tetragonal MgF₂ in P4₂/mnm, no. 136, rutile-type structure, in tension along [110], other stresses relaxed | r²SCAN | ε_trans along [001] at ε_axial = +1% -0.3 % | ε_trans along [001] at ε_axial = +2.5% -0.7 % | ε_trans along [001] at ε_axial = +5% -1.3 % | ε_trans along [001] at ε_axial = +7.5% -1.8 %
interstitial Ir in amorphous SiBCN containing 8% H, charge 0, mean over cells | r²SCAN (remark: not checked against measurements; the glass is a bond-switching model; the guest binds to a flaw of the glass in some cells; charge or spin leaves the guest in some cells; an electronic state is unsure; may be too low, as a lower state was found; a lower path may be missing) | energy barrier to migrate 10 Å from the most stable site 4.89 eV
4H-SiC, Cl–N defect pair (Cl_C–Nᵢ), 4H polytype, charge -1, spin 1/2, on the hexagonal site of C, about Cs symmetry, nucleus: Si with 3 C at 1.90 Å, 1 Cl at 1.94 Å and 3 Si at 2.51 Å, with the most spin | HSE (remark: the isotropic part lacks core polarization) | ²⁹Si isotropic hf coupling (Axx + Ayy + Azz)/3 -378 MHz | anisotropic ²⁹Si hyperfine constant b (A∥ = a + 2b) -29.8 MHz
hydrogen-passivated Si₀.₅Ge₀.₅(100)-2×1 surface with a single H bonded to every dimer atom, etch step (*Si)Si(OH)3 + H2O(g) → *SiH + Si(OH)4(g) (H2O breaking the last Si-Si back bond; once the site has reacted with 2 H2O), at the Si that starts bonded to O at 1.63, O at 1.64, O at 1.64 and Si at 2.35 Å, whose 2.35 Å bond breaks, 1.22 nm² cell | rev-vdW-DF2//r2SCAN+rVV10 (remark: not checked against measurements; may include the relief of strain in an etched pit; one random arrangement of the alloy) | E(separated products) − E(separated reactants) -0.85 eV | relative energy of the adsorbed product state (separated reactants = 0) -1.30 eV | desorption energy of the gas-phase product 0.45 eV
elementary step *Rh(acac)2 → *Rh(acac) + *acac on the Rh(100) facet, acac: acetylacetonate | RPBE//rev-vdW-DF2 (remark: DFT didn't follow the whole path) | forward barrier Ea,fwd, referenced to the adsorbed reactant 0.43 eV
amorphous Al₂O₃ surface with OH at an areal density of 7.2 nm⁻², C atom (in C2H6In; bonded to 3 H and In; C-In 2.14 Å) of the adsorbed product of the step O-H* + InMe3 → O-InMe2* + CH4, coverage 0.90 per nm² | r2SCAN+rVV10 (remark: one small patch, and a learned potential made the glass; the surface is metastable, as it has a lower form; the product may have lower forms) | bond length d(C-H) 1.09 Å | height along the surface normal, measured from the adsorbate-free slab's topmost heavy atom 0.2 Å
C_Si near the interface of SiO₂ with the polar (0001) and (000-1) faces of 4H-SiC, 1.3 Å into the amorphous SiO2 from interface 2, the C face, (000-1), of 4H-SiC against SiO2, at a site bonded to 4 O | r²SCAN (remark: one site in one model; shallow levels aren't counted; includes a wider rearrangement of the stack; involves a charge that breaks a bond of the interface's own) | most stable defect charge state at the valence-band edge of 4H-SiC 0.00 e | stable charge state at the CBM of 4H-SiC -2 e
wurtzite BeO in P63mc, B on Be's site next to Li on Be's site, charge 0 | r²SCAN (remark: such values missed their lab check) | O 1s binding energy shift relative to defect-free bulk in the initial-state approximation (single atom 1.0 Å from the defect centre) 0.34 eV | initial-state O 1s core-level binding-energy shift relative to the perfect crystal, averaged over 2 atoms 2.0 Å from the defect center 1.02 eV | initial-state ΔEB(O 1s), defective minus perfect crystal, for a single atom 2.3 Å from the defect centre (lower signed value of 2 site types there) -1.02 eV | initial-state O 1s core-level shift (CLS, binding-energy scale) from pristine bulk for one atom in the shell 2.3 Å from the defect center, higher in value of the shell's 2 site classes -0.93 eV | O 1s binding energy shift relative to defect-free bulk in the initial-state approximation (single atom 2.8 Å from the defect centre) 1.04 eV | initial-state ΔEB(O 1s), defective minus perfect crystal, for a single atom 3.0 Å from the defect centre (lower signed value of 2 site types there) -1.09 eV
first transition state in the aqueous cleavage of the Ga-O bond of Ga(OH)2(H2O)-OGa(OH)2(H2O) (a cluster model of Ga2O3) by HO2⁻ (keeping its O-O bond), 3 further explicit waters, etchant at 1 mol/L, a path on which the metal first binds the new group; at this point: Ga-O forms and H transfer | ωB97M-V/SMD//B3LYP-D4 | Wiberg bond order between the central Ga and the leaving O 0.43 | IAO net charge q(Ga) of the central atom 1.29 e | IAO charge q(O) of the leaving atom -0.82 e | Wiberg bond index of the forming Ga–O bond 0.32
the reaction SiH3CH3* → SiH2CH3* + H* on Si-terminated CoSi2(111) precovered with 3.6 CO per nm², 1.12 nm² cell | harmonic transition-state theory on r2SCAN+rVV10//rev-vdW-DF2 (remark: the same calculation in rev-vdW-DF2 missed its lab check on clean surfaces' barriers) | log10 k_fwd (s⁻¹) at 200 °C 7.3 | log10 k_fwd (s⁻¹) at 300 °C 8.2 | log10 k_fwd (s⁻¹) at 400 °C 8.8 | log₁₀(k_−1/s⁻¹), reverse step, per site with θ = 1 for each reacting adsorbate, T = 300 °C 3.0
gaseous Ga(NEtMe)2, name: bis(ethylmethylamido)gallium | binary-encounter-Bethe (BEB) theory on G0W0 levels//ωB97X-D3(BJ) (remark: not checked against measurements) | total electron impact ionisation cross-section at 8 eV 0.110 Å² | total electron impact ionisation cross-section at 10 eV 0.982 Å² | total electron impact ionisation cross-section at 12 eV 1.98 Å² | total electron impact ionisation cross-section at 15 eV 4.60 Å² | total electron impact ionisation cross-section at 20 eV 10.4 Å² | total electron impact ionisation cross-section at 30 eV 18.7 Å²
In₂O₃(111) (bixbyite, Ia-3, fluorinated surface, 3.4 F/nm²), ligand transfer F* + Hacac → acac* + HF, which hands acac to a top In atom (originally bonded to 3 O and 3 F), 1.78 nm² cell | RPBE//r2SCAN+rVV10 (remark: not checked against measurements; the reagent may bind far more strongly at the surface's O) | adsorption energy of the reactant in the initial state, negative when bound 0.29 eV
Si→Ru substitution at the coincident-site-lattice interface of C54 TiSi₂(001) and two-layer graphene, one solute atom per 0.59 nm², matched at 1:4 surface cells, rotated by 0.1°, graphene strained by -2.8% and -3.4%, with a the shortest axis and c the longest | r2SCAN+rVV10 (remark: not checked against measurements; an idealized interface, with no sites tried inside the graphene; may depend strongly on the coverage; the fracture surfaces are metastable) | energy to move a solute from a substitutional site in bulk TiSi₂ to the TiSi₂ fracture surface (negative if bound) -2.73 eV
A-type La₂O₃, Al–N defect pair (Al_La–N_O), charge +4, at a 4-fold site of O, C1 symmetry, local vibrational mode: the 2nd highest of 6, an asymmetric O-N-O stretch | r²SCAN (remark: its lab check passed, but had no case like this) | change in harmonic vibrational frequency on ¹⁵N labelling of the ¹⁴N atom of the defect -19.4 1/cm
hexagonal Ti₂AlC in P6₃/mmc, no. 194, vacancy-mediated migration of Nb, on Al's site, paired with a vacancy of Al | r²SCAN (remark: this method missed its lab check; an upper bound) | activation energy of diffusion at a fixed vacancy concentration 0.65 eV
bare (010) surface of β-Ga₂O₃, reaction Ga* + 3 HCl(g) + 2 THF(g) → Ga vacancy holding 3 H + GaCl3(THF)2(g) at a top Ga atom (originally bonded to 3 O), 1.37 nm² cell | r2SCAN+rVV10 (remark: not checked against measurements; the surface is metastable, as it has a lower form) | ΔE_overall per atom removed -5.76 eV
Ru in Fm-3m, in shear on (111) along [-1-12], other stresses relaxed | r²SCAN (remark: past the first instability in r2SCAN) | lowest vibrational frequency of a small supercell strained 10.5% in shear (rigid translations removed, imaginary shown as negative) -0.39 THz | lowest vibrational frequency of a small supercell strained 14% in shear (rigid translations removed, imaginary shown as negative) -2.48 THz | lowest vibrational frequency of a small supercell strained 24.5% in shear (rigid translations removed, imaginary shown as negative) -4.91 THz
second transition state in the aqueous cleavage of the B-O bond of B(OH)2-OSi(OH)3 (a cluster model of borosilicate glass) by F⁻, 6 further explicit waters, etchant at 1 mol/L, associative path; at this point: B-O breaks | B3LYP-D4/C-PCM | interatomic distance r(B-O) for the bond to the departing group 2.284 Å | unsigned wavenumber of the imaginary mode 121 1/cm
SiHCl₂ on silicon-terminated tetragonal WSi₂(112) with a pre-existing N(CH₃)₂ coverage of 4.0 per nm², 1.24 nm² cell | RPBE//rev-vdW-DF2 (remark: the same calculation in rev-vdW-DF2 missed its lab check on clean surfaces) | formation energy relative to HCl(g), SiH₄(g) and H₂(g) -0.48 eV
amorphous indium gallium oxide with an atomic In:Ga ratio of 1:2, Ga atom (bonded to 5 O; 3.66 Å from the defect) at an O vacancy holding one H (charge -1; as H on metal; the missing O was bonded to 3 In and 1 Ga; nearest metals Ga at 1.8 Å, In at 2.2 Å, In at 2.4 Å, In at 2.7 Å and Ga at 2.8 Å) | r²SCAN (remark: not checked against measurements; a learned potential made the glass; metals trap two of the electrons, and in HSE06 such forms are almost never as stable as charge +1; includes a lasting rearrangement of the glass; without the cell's charged background, about 0.2 eV higher per unit of positive charge; with the core hole its sign may differ) | initial-state Ga 1s core-level binding energy shift relative to the Ga average in the defect-free film -0.08 eV | change in the atom's initial-state Ga 1s binding energy on introducing the defect 0.12 eV
gaseous Ti(CH3)(NH2)2Cl | ωB97X-D3(BJ) | μ 3.06 D
gas-phase dissociative electron attachment e⁻ + SnCl2(NMe2) → SnCl(NMe2) + Cl⁻ | CCSD(T)//ωB97X-D3(BJ) (remark: not checked against measurements) | 0 K thermochemical threshold energy -1.46 eV
AlN(101̄0) slab with each top Al terminated by a single OH and each top N by a single H, F atom (in F5W; bonded to W; one of 5 alike) of the adsorbed product of the step O-H* + WF6 → O-WF5* + HF, coverage 1.08 per nm² | r2SCAN on r2SCAN+rVV10 geometries (remark: the surface is metastable, as it has a lower form; the product may have lower forms) | ground-state partial charge on F from Bader analysis -0.62 e | net Bader charge of the core-ionized fluorine atom, core-hole charge included 0.04 e | screening electrons gained by the adsorbate with the core hole (Bader count, which overstates charge transfer) 0.17 | difference between the highest and lowest initial-state F 1s shifts of like atoms 0.78 eV
adlayer of MeCp on Si-terminated HfSi(210) (axes b < c < a), 2.14 nm² cell | optB88-vdW//rev-vdW-DF2 (remark: not checked against measurements; the surface itself rearranges) | mean reaction energy per adsorbate for forming the adlayer from CH₄(g) and H₂(g), at 3.7 nm⁻² 5.43 eV